DFT results

Calculations on a titanium–vacancy defect pair (Ti<sub>Zr</sub>–V<sub>O</sub>) in baddeleyite (ZrO<sub>2</sub>) (charge +1, spin 1/2, on the O site with 3 Zr at a mean 2.09 Å, about C1 symmetry, nucleus: Zr with 6 O at 2.00 to 2.25 Å, 3.59 Å from the atom with the most spin) with DD-PBE0 on HSE06 geometries (remark: hardly checked against measurements for such a metal; the isotropic part is numerically unsure by about 3 MHz; the isotropic part lacks core polarization) yield an isotropic component of the ⁹¹Zr hyperfine tensor of 5.41 MHz.

Calculations on a fluorine–fluorine defect pair (F<sub>O</sub>–F<sub>O</sub>) in HfZrO<sub>4</sub> (hafnium zirconium oxide) in No. 7 (polar orthorhombic phase, Hf and Zr in alternate (001) planes, charge -1, spin 1/2, on the O site with 1 Hf and 2 Zr at a mean 2.11 Å and the O site with 1 Hf and 2 Zr at a mean 2.11 Å, about C1 symmetry, nucleus: Zr with 5 O at 2.17 to 2.80 Å and 2 F at 2.20 to 2.32 Å, with the most spin) with DD-PBE0 on HSE06 geometries (remark: hardly checked against measurements for such a metal; this charge is never the stable one; much of the isotropic part may be the PAW potential's error; the isotropic part is numerically unsure by about 3 MHz; the orbital term is left out, and may be large; the isotropic part lacks core polarization) yield an isotropic component of the ⁹¹Zr hyperfine tensor of 14.7 MHz.